Q: What does PET-OMAD-S (machine-learned potential) give for the (010) MgZn$_4$Se$_4$Te surface [Cm, #8] (6.1 Å film)?
A: The γ$_{surf}$ is 0.4 J m-2.

Task: estimate the vdW-DF-cx result for the (100) surface of Sr2O5I [C2] (4.5 Å film) (remark: doubtful: it includes the strain energy of another functional's geometry).
Answer: γ$_{surf}$ 1.2 J m-2

Q: What does SevenNet-l3i5+D3(BJ) (machine-learned potential) give for the (001) Sc$_6$AlN$_7$ surface [C2/m, #12] (13.8 Å film)?
A: The γ$_{surf}$ is 2.3 J m-2.

Task: estimate the HSE06 hybrid DFT result for the (10$\bar{1}$0) MoVC$_2$ surface [P$\bar{3}$m1, #164] (12.4 Å film) (remark: doubtful: it includes the strain energy of another functional's geometry).
Answer: γ$_{surf}$ 2.1 J m-2

Q: What does r2SCAN meta-GGA give for the (100) TiNi$_2$Si$_2$ surface [P4/nmm, #129] (7.1 Å film)?
A: The γ$_{surf}$ is 2.1 J m-2.

Task: estimate the PET-OMAD-S (machine-learned potential) result for the (11$\bar{2}$0) PtPd$_5$ surface [P$\bar{6}$m2, #187] (6.8 Å film).
Answer: γ$_{surf}$ 1.9 J m-2

Task: estimate the HSE06 hybrid DFT result for the (100) Ca$_2$Au$_2$Al surface [C2/c, #15] (9.8 Å film) (remark: doubtful: it includes the strain energy of another functional's geometry).
Answer: γ$_{surf}$ 0.6 J m-2

Task: estimate the HISS result for the (100) Hf$_4$RuRh$_3$ surface [I4/mmm, #139] (4.5 Å film) (remark: doubtful: it includes the strain energy of another functional's geometry).
Answer: γ$_{surf}$ 1.8 J m-2

Task: estimate the SevenNet-l3i5 (machine-learned potential) result for the (110) surface of RuPt5 [P4/mmm] (7.7 Å film).
Answer: γ$_{surf}$ 1.7 J m-2

Q: What does DFT-LDA give for the (010) In$_3$AlN$_3$P surface [Cm, #8] (10.7 Å film) (remark: doubtful: it includes the strain energy of another functional's geometry)?
A: The γ$_{surf}$ is 1.3 J m-2.

Task: estimate the r²SCAN+SOC result for the (010) surface of Cd3Se2Te [Imm2] (13.2 Å film) (remark: doubtful: it includes the strain energy of another functional's geometry).
Answer: γ$_{surf}$ 0.4 J m-2

Q: What does HSE06 hybrid DFT give for the (10$\bar{1}$0) Ca$_2$RhAl$_3$ surface [P6$_3$/mmc, #194] (14.4 Å film) (remark: doubtful: it includes the strain energy of another functional's geometry)?
A: The γ$_{surf}$ is 0.9 J m-2.